Computed values

At the PBE0 level, CaSrTi2O6 (Amm2, no. 38) (-3% (001) biaxial strain, out-of-plane dimension fixed) shows a calculated band gap of 4.29 eV.
At the DFT-LDA level, strontium nitride iodide (R-3m, no. 166) shows a calculated band gap of 1.83 eV.